Calculated properties

Crystal, Space group, Method, Shear elastic modulus [GPa], Young's modulus [GPa], Transverse contraction ratio, Density [g/cc], B [GPa], Elastic anisotropy index Aᵁ
CaFe2B6, Immm, DFT-r2SCAN, 163, 386, 0.18, 4.49, 201, 0.33
Ti2Ir2PdCuAl2, P-4m2, DFT-r2SCAN, 46.1, 128, 0.39, 10.3, 202, 7.2
NdNiGa2, Cmmm, DFT-r2SCAN, 54.9, 139, 0.26, 7.53, 97.4, 0.23
V2W5Mo5, C2/m, DFT-r2SCAN, 128, 334, 0.30, 13.5, 281, 0.18
ScZrPt4Si2, "Amm2, orthorhombic", DFT-r2SCAN, 86.4, 227, 0.31, 12.6, 201, 0.32
ScAgAuGa, F-43m, DFT-r2SCAN, 18.2, 51.7, 0.42, 9.93, 113, 19
Ba2InSi, "Amm2, orthorhombic", DFT-r2SCAN, 15.0, 37.7, 0.26, 4.70, 25.0, 0.87
La4Mg3Zn, "P4/mmm, tetragonal", DFT-r2SCAN, 20.7, 52.5, 0.26, 4.78, 37.1, 2.8
Sc3NiCu2, "Cmmm, orthorhombic", DFT-r2SCAN, 45.0, 118, 0.31, 5.38, 102, 0.03
Nb4Co5Sb5, "I-4, tetragonal", DFT-r2SCAN, 83.1, 211, 0.27, 8.32, 152, 0.03
Ca2PdPt3Al4, P-4m2, DFT-r2SCAN, 21.3, 60.1, 0.41, 7.81, 108, 1.5
AgTeO3, P21/m, DFT-r2SCAN, 37.7, 98.1, 0.30, 6.81, 78.0, 0.85
Ru3RhAl4, "I4/mmm, tetragonal", DFT-r2SCAN, 125, 314, 0.26, 8.07, 220, 0.03
Pt2NbAl, P4/mmm, DFT-r2SCAN, 79.6, 214, 0.34, 13.9, 227, 1.2
ScCr(BO3)2, "R-3, rhombohedral", r²SCAN+U, 101, 257, 0.28, 3.81, 187, 0.75
SrZn3Ga, "I4mm, tetragonal", DFT-r2SCAN, 31.0, 79.0, 0.27, 5.85, 58.5, 0.57